hydroxylated monoclinic HfO2(-111) surface (2.3 terminal OH/nm², 2.3 bridging OH/nm²), surface O atom (bonded to H and 3 Hf; donating an H bond to Cl; 1.1 Å below the adsorbate-free surface's top heavy atom) beside reacted SiMeCl3 (split into CH3Cl2Si (on Hf and O) and Cl (on Hf)), coverage = 0.76/nm2; PBEsol ΔSCF on r2SCAN+rVV10 geometries (remark: its lab check passed, but had no case like this; other products may be lower); E_B(O 1s) (adsorbate-free surface E_vac = 0, calibrated to one experimental line): 536.87 eV; O 1s core-level shift with respect to the substrate line: 1.52 eV